First-principles data

| formula | symmetry | case | method | remark | binding energy (of the most stable configuration found, positive if they attract) [eV] |
|---|---|---|---|---|---|
| hexagonal Ru (elemental ruthenium) | P63/mmc, hexagonal | C_i–S_Ru defect pair, 96-site supercell | r2SCAN | not checked against measurements; the interaction reaches far, so further shells and periodic images may matter | 0.586 |